G0W0@ωB97X-D3(BJ)//ωB97X-D3(BJ) gives gaseous P(OH)(OiPr)2 (name: hydroxydiisopropoxyphosphine) an electron binding energy of occupied level 1, numbered downward from the highest with degenerate levels taken together of 9.3 eV, an electron binding energy of occupied level 2, numbered downward from the highest with degenerate levels taken together of 10.7 eV, an electron binding energy of occupied level 3, numbered downward from the highest with degenerate levels taken together of 11.1 eV, an electron binding energy of occupied level 4, numbered downward from the highest with degenerate levels taken together of 11.7 eV, an electron binding energy of occupied level 5, numbered downward from the highest with degenerate levels taken together of 12.1 eV and an electron binding energy of occupied level 6, numbered downward from the highest with degenerate levels taken together of 12.5 eV.
rev-vdW-DF2 gives the band of the antisymmetric Hf-O stretch of OH bonded to two Hf (one mode per cell) at the reacting site after the step O-H* + HfCl4 → O-HfCl3* + HCl on HfO2 (amorphous, surface OH: 6.7 nm⁻²) (cell area 1.2 nm²) (remark: one small patch, and a learned potential made the glass; the product may have lower forms) a mean length of the bonds involved in the stretch of 2.136 Å.
DFT-PBEsol predicts that the band of the Hf-O stretch of O bonded to two Al and Hf (mixed with the Al-O stretch of O bonded to two Al and Hf; one mode per cell) at the reacting site after the step O-H* + HfCl4 → O-HfCl3* + HCl on hydroxyl-covered (0001) face of alpha-Al2O3 with 15.3 bridged OH groups/nm² (cell area 1.4 nm²) (remark: not checked against measurements; the product may have lower forms; rough, from few k-points) has an in-plane IR intensity per cell (x + y) of 370 km/mol.
DFT-HSE06 gives a H–vacancy defect pair (H_i–V_O) in ordered Hf0.5Zr0.5O2 in Pc, #7 (O site, CN = 1 Hf + 2 Zr, ⟨d⟩ = 2.11 Å, M = 0 μB (q = +1) and 1 μB (q = 0)) (remark: one charge is never the lowest (negative U)) a (0/+1) CTL above the VBM of 5.00 eV and a (0/+1) CTL below the CBM of 0.62 eV.
DFT-r2SCAN gives a Ga atom (neighbours O at 1.83, 1.85 and 1.96 Å; H at 1.59 Å; nearest metal Ga at 2.86 Å; 1.59 Å from the defect) at an O vacancy holding two H (charge +2; as one H on metal and a hydroxyl; the missing O was bonded to 1 In and 2 Ga; nearest metals Ga at 1.8 Å, In at 2.2 Å, Ga at 2.5 Å, Ga at 3.4 Å and Ga at 3.8 Å) in amorphous In-Ga-Zn-O (In:Ga:Zn = 2:3:1) (remark: not checked against measurements; a learned potential made the glass; without the cell's charged background, about 0.2 eV higher per unit of positive charge; with the core hole its sign may differ) an initial-state chemical shift of the Ga 1s binding energy from its mean in the defect-free film of 0.65 eV and an initial-state Ga 1s core-level shift (CLS) from the same atom's binding energy in the pristine structure of 0.21 eV.
BEEF-vdW on rev-vdW-DF2 geometries gives an ordered monolayer of the carboxylic acid C7H6O2 (R-COOH → RCOO* + ½ H2, R = phenyl) on bare TiC(100) (remark: this kind of calculation missed its lab check) a most favourable monolayer density in terms of energy per molecule (of 3.06, 3.57 and 4.29) of 4.29 molecules/nm².
DFT-HSE06 predicts that interstitial H near the interface of Si4O5N2 on Si(001) (0.0 Å into the amorphous Si4O5N2 from interface 1, bonded to 1 Si at charge +1, bonded to 1 Si at charge -1) (remark: one site in one model; its rebonding leaves an atom further out short of a bond; this method missed its lab check) has an isotropic Si-29 hyperfine coupling constant of the atom with the largest spin density, charge state 0 of -252.9 MHz.
r2SCAN on HSE06 geometries gives Au on Si's site in 3C-SiC in F-43m (3C polytype, charge 0, spin 3/2, about Td symmetry, nucleus: Si with 4 C at 1.89 Å, 5.34 Å from the atom with the most spin, mean of 12 alike) an atomic spin population (Voronoi partitioning) of 0.000 electrons.
HSE06 on r2SCAN geometries predicts that an O atom (bonded to 1 In and 3 Zn; 3.52 Å from the defect) at interstitial H (charge -1; as a hydroxyl; nearest metals Zn at 2.5 Å, Zn at 2.7 Å, In at 2.8 Å, In at 2.8 Å and In at 3.0 Å) in a-In-Zn-O (cation ratio In:Zn = 1:1) (remark: such values missed their lab check; a learned potential made the glass; it may ionize in a larger cell; metals trap two of the electrons, and in HSE06 such forms are almost never as stable as charge +1) has a ¹⁷O NMR quadrupolar coupling parameter C_Q of -3.51 MHz.
RPBE on rescaled rev-vdW-DF2 geometries gives Br substituted for one N atom 2.4 Å below the N-terminated ε-TaN(10-11) surface (remark: the same calculation in rev-vdW-DF2 missed its lab check on pure metals; metastable, as the impurity lies over 1 eV lower away from the site) a substitution energy of Br for N, Br from gaseous HBr minus ½ H2, N returned to gaseous NH3 minus 3/2 H2 of 7.28 eV and a seg. energy (ref. like site at depth 4.8 Å, negative favors this site) of -0.27 eV.
DFT-r2SCAN predicts that a Ga atom (bonded to 4 O; 2.99 Å from the defect) at an O vacancy holding two H (charge +2; as one H on metal and a hydroxyl; the missing O was bonded to 2 Ga and 1 Zn; nearest metals Ga at 1.8 Å, Ga at 1.9 Å, Zn at 3.2 Å, Ga at 3.4 Å and Ga at 3.5 Å) in amorphous Ga-Zn oxide (Ga:Zn = 2:1) (remark: not checked against measurements; a learned potential made the glass; without the cell's charged background, about 0.2 eV higher per unit of positive charge; with the core hole its sign may differ) has an initial-state chemical shift of the Ga 1s binding energy from its mean in the defect-free film of -0.27 eV and an initial-state Ga 1s core-level shift (CLS) from the same atom's binding energy in the pristine structure of 0.00 eV.
DD-RSH-CAM gives a Pd interstitial (Pd_i) in ordered In0.5Al0.5P in P-4m2, #115 a shortest Pd–P bond length, q = +1 of 2.35 Å and a shortest Pd–P bond length, q = 0 of 2.55 Å.